Simulation summary

r2SCAN+rVV10 run on Na2SiTeO6 in R3 finished: ΔH_f = -2.03 eV atom⁻¹
r²SCAN run on Pt7Ru in Fm-3m finished: ΔH_f = 0.04 eV atom⁻¹
PET-OMat-S (machine-learned potential) run on AlBAs2 in Pmn2_1 finished: ΔH_f = -0.06 eV atom⁻¹
r²SCAN run on AlRuZr6C4 in P-6m2 finished: ΔH_f = -0.83 eV atom⁻¹
SevenNet-0 (machine-learned potential) run on HgPb3S2Se2 in R3m finished: ΔH_f = -0.40 eV atom⁻¹
r2SCAN+rVV10 run on CaPS2Br in C2/m (remark: doubtful: it includes the strain energy of another functional's geometry) finished: ΔH_f = -1.20 eV atom⁻¹
GGA-PBEsol run on ScK2SbS4 in P2/m finished: ΔH_f = -1.28 eV atom⁻¹
HSE06 run on Cu2InGaTe2Se2 in Fmm2 finished: ΔH_f = -0.50 eV atom⁻¹